Computed values

NaLiIn2Te4 in I422
functional: DFT-PBE
remark: doubtful: it includes the strain energy of another functional's geometry
excess enthalpy over a mechanical mixture of I4/mcm NaInTe2 and I4/mcm LiInTe2: 2.600 meV atom⁻¹